Simulation summary

Within hybrid DFT (HSE06), SrBeSi (space group Pnma) is found to have a computed energy band gap of 0.00 eV.
Within MACE-MPA-0 (machine-learned potential), Sc2Cr2CSi2 (space group C2/m) (external pressure of 16 GPa) is found to have a cell volume per atom of 12.9 Å³ per atom.
Ga5N4P (space group I-4m2) was studied in DFT (r2SCAN), where its D_calc equals 5.597 g/cm^3, its ⟨dNN⟩ equals 2.010 Å, its a-axis lattice constant equals 3.335 Å, its lattice parameter c equals 23.25 Å and its average distance from the Ga site to its first coordination shell equals 1.984 Å.
europium mercury tin selenide (EuHgSnSe4) (space group Ama2) was studied in PBE+U, where its a-axis lattice constant equals 11.12 Å, its lattice parameter b equals 11.13 Å and its lattice parameter c equals 6.894 Å.
Within DFT (r2SCAN), Pt3Se (space group Cmcm) is found to have a first-shell Se bond distance (max.) of 3.121 Å.
Within DFT (PBEsol), intermetallic ReFe (space group C2/m) is found to have a cell volume per atom of 12.3 Å³ per atom.
Within PET-OMat-S+D3(BJ) (machine-learned potential), Ga5N2P2As (space group C2) (C2-ordered) is found to have a compression modulus of 101 GPa.
Within AM05, TaTiCo3Al3 (space group Pmm2) is found to have a mean density of states in a window of roughly ±0.2 eV centred on EF of 0.770 states/eV per atom.
Within DFT (r2SCAN), MnFeGe2 (space group P4/mmm) (-2.25% biaxial strain in the (100) plane) (remark: doubtful: this method may have relaxed the cell to another structure than the given one) is found to have a total magnetic moment per atom of 1.53 μB per atom.
Within RPA@PBEsol, PdNi5B2 (space group Immm) (remark: doubtful: it includes the strain energy of another functional's geometry) is found to have a formation energy per atom of -0.09 eV atom⁻¹.
Within MACE-MPA-0 (machine-learned potential), cesium rhodium selenide (CsRhSe2) (space group R-3m) is found to have a formation energy per atom of -0.65 eV atom⁻¹.
Ti4PdCu (space group Cmmm) was studied in AM05 (remark: doubtful: it includes the strain energy of another functional's geometry), where its formation energy per atom equals -0.28 eV atom⁻¹.